{"formula": "Ru", "sg": "Fm-3m", "case": "Ir substituting for Ru at the (111) coherent twin boundary", "xc": "r2SCAN", "remark": "this method missed its lab check", "change in fault energy per 1% of sites, estimated for a dilute random solid solution [mJ/m²]": 7.4}